Formula	Symmetry	Case	Functional	Remark	Result
trigonal AgC2N3	P3121	+4.5% shear strain between [0001] and [11-20]	PBEsol	doubtful: the cell isn't fully relaxed	calculated E_g (direct) 3.038 eV
TaScO4	I-4m2, no. 119	-	WC	-	calculated electronic band gap 2.74 eV
AgYTe2	P2_12_12_1, no. 19	-	PET-OMat-S (machine-learned potential)	-	formation enthalpy -0.93 eV/atom
Ti2S2SeTe	P3m1, no. 156	-	LDA	-	formation enthalpy -1.20 eV/atom
AlNiGe	F-43m, no. 216	-	optB88-vdW	-	DOS within ~0.2 eV of E_F 0.354 states/eV per atom; average electron speed at the Fermi level 8.742 10⁵ m/s
Nb2RhSi2	P4/mbm	-	OFR2	-	DOS within ~0.2 eV of E_F 0.627 states/eV per atom
Ni2PdS4	Cmmm	-	r2SCAN	-	DOS within ~0.2 eV of E_F 0.504 states/eV per atom
AgAu2Cu5	Cmmm	-	PET-MAD-S 1.6 (machine-learned potential)	-	V/N 13.8 Å³ per atom